We ran DFT-PBE on TiSiO4 (titanium orthosilicate) (Cmmm, orthorhombic) (+1.6% biaxial strain in the (001) plane, other dimensions held) (remark: doubtful) and found that its mean high-frequency relative permittivity is 5.810.
When GeC3Si6 (Cm) (+1% biaxial strain in the (001) plane) is calculated with DFT-PBEsol, the lattice parameter a is 11.50 angstrom, the b is 3.367 angstrom, the lattice constant c is 8.438 angstrom, the crystal density is 3.222 g/cc, the average nearest-neighbor distance is 1.905 angstrom and the distance from carbon to the closest atom in its first coordination shell is 1.585 angstrom.